Calculated properties

- one W adatom on W(110) with substitutional Mn at x = 0.25 in the first atomic layer: transition-state theory on r2SCAN+rVV10 with PBEsol's prefactor (remark: not checked against measurements; the added element's arrangement is assumed; the prefactor is assumed, and may be tenfold off) rate per path of exchange with a surface atom (25 °C) 1e-34 s⁻¹, rate per path of exchange with a surface atom (100 °C) 2.1e-25 s⁻¹, rate per path of exchange with a surface atom (250 °C) 8.4e-15 s⁻¹, rate per path of exchange with a surface atom (400 °C) 6.4e-09 s⁻¹